First-principles data

formula	symmetry	system	method	result
rhombohedral FeCoLa$_{2}$O$_{6}$	R$\bar{3}$, rhombohedral	at a temperature of 300 K	r2SCAN+U	phononic part of the thermal conductivity 3.2 W/mK; lattice thermal conductivity κ$_{pure}$ of isotopically pure material 3.2 W/mK; lattice contribution to the thermal conductivity with 100 nm grains 2.8 W/mK; lattice contribution to the thermal diffusivity 1.1 mm²/s; isochoric heat capacity per unit volume 2.86 MJ/(m³ K); heat-capacity-weighted anharmonic phonon linewidth as a percentage of frequency 2.9
NiCrF6	R-3	at 600 K	r2SCAN+U	κ$_{L}$,a 3.4 W/mK; lattice thermal conductivity κ$_{l}$ in the b direction 3.4 W/mK; lattice thermal conductivity κ$_{l}$ in the c direction 4.6 W/mK